Within r²SCAN+D3(BJ), hexagonal SnTe$_2$ [P6$_3$mc] (-1.5% uniaxial strain along [0001]) is found to have a mean transverse strain of 0.332 %. Within HSE06, La3YLu2O9 [P3m1] (+1% uniaxial strain along [0001]) is found to have a mean transverse strain of -0.245 %. Within r2SCAN, hexagonal InIr$_2$Y [P6$_3$/mmc] (+1.5% uniaxial strain along [1-100]) is found to have a mean transverse strain of -0.571 %. Within r2SCAN, trigonal Ti$_2$VSi$_3$C$_6$ [P3m1] (+1% uniaxial strain along [11-20]) is found to have a mean transverse strain of -0.239 %. rhombohedral Ni$_3$Pt$_2$Co$_2$ [R-3m] (-3.6% uniaxial strain along [1-100]) was studied in PBEsol, where its mean transverse strain equals 1.151 %. Zn7HgSe7Te [P3m1] (+1% uniaxial strain along [0001]) was studied in HSE06, where its mean transverse strain equals -0.258 %. Within r2SCAN, hexagonal Hf$_4$C$_2$AsS [P-6m2] (+1% uniaxial strain along [0001]) is found to have a mean transverse strain of -0.293 %. tetragonal Cu$_4$Y$_2$As$_5$ [I4/mmm] (-0.8% uniaxial strain along [110]) was studied in r2SCAN, where its mean transverse strain equals 0.260 %. hexagonal Ni$_7$Pt [P-6m2] (+1.5% uniaxial strain along [11-20]) was studied in PBEsol, where its mean transverse strain equals -0.478 %. Within HSE06, tetragonal BaF$_2$ [P4/nmm] (-0.5% uniaxial strain along [110]) is found to have a mean transverse strain of 0.167 %. Within r2SCAN, trigonal WVCN [P3m1] (+1.6% uniaxial strain along [1-100]) is found to have a mean transverse strain of -0.423 %. Within PBEsol, matlockite-type GdOCl (-3% uniaxial strain along [001]) is found to have a mean transverse strain of 0.969 %.